Simulation summary

formula  symmetry  system  method  result
trigonal SrCa2F6  No. 164  (10-10)-oriented surface, 10.2 Å thin film  PET-MAD-S 1.6 (machine-learned potential)  surface energy γ 0.84 J/m2
KYC4  C2/m  -  PBE  bulk elastic modulus 40 GPa
B33 ZrNi  -  (110)-oriented surface, 12.5 Å thin film  PBE  vacuum work function 2.97 eV
rhombohedral PtCuAl4  No. 166  -  PET-MAD-S 1.6 (machine-learned potential)  mean atomic volume 16.7 Å^3/atom